Computed values

Q: What does r²SCAN+rVV10 with HSE06 band edges give for Pnma Ca2SiO4(010) on C2/c Ta2O5(100)?
A: The valence-band edge of Ca$_{2}$SiO$_{4}$ above that of Ta$_{2}$O$_{5}$ is 0.52 eV and the conduction-band edge of Ca$_{2}$SiO$_{4}$ above that of Ta$_{2}$O$_{5}$ is 1.76 eV.

Task: estimate the r²SCAN with HSE06 band edges result for crystalline HfTi/a-ZrO$_{2}$, with 4.5 interfacial O atoms per nm² (remark: a learned potential made the glass; doubtful).
Answer: p-type barrier height 4.40 eV

Measurements on Zn on GaAs find a Schottky barrier for electrons of 0.93 eV (n-type, excimer-laser-deposited Zn at 35 mJ/cm2, ideality factor 1.1, I-V and internal photoemission) and a Schottky barrier for holes of 0.35 eV (p-type, after heat-induced Zn penetration of native oxide).
Q: What does r²SCAN with HSE06 band edges give for the Zn–GaAs(110) interface (remark: this method failed a lab check: a barrier's change between two contacts on one III–V crystal; this method failed a lab check: a barrier's change between two nitrides or other such compounds on Si or Ge)?
A: The n-type barrier height is 0.62 eV and the p-type barrier height is 0.60 eV.

Q: What does r²SCAN+rVV10 give for YZn(110)/CaSc$_{2}$O$_{4}$(101)?
A: The d$_{min}$ (film–substrate) is 2.06 Å and the interface dipole (ID) is 1.12 eV.